DFT results

reactant complex of the gas-phase ligand exchange Ru(Me-amd)2(CO)2 + SiH2I2 → Ru(Me-amd)I(CO)2 + SiH2IN(C(CH3)(NCH3))(CH3), singlet; Me-amd: N,N'-dimethylacetamidinate / ωB97M-V//ωB97X-D3(BJ) (remark: not checked against measurements) / enthalpy relative to the separated reactants at 298 K: -59.1 kJ/mol
intermediate of the gas-phase ligand exchange Sc(Me-amd)Cp2 + SiH3N(CH3)2 → Sc(N(CH3)2)Cp2 + SiH3N(C(CH3)(NCH3))(CH3), singlet, with both the old and the new bonds; Me-amd: N,N'-dimethylacetamidinate / PW6B95-D3(BJ)//ωB97X-D3(BJ) (remark: not checked against measurements) / enthalpy relative to the separated reactants at 298 K: 14.1 kJ/mol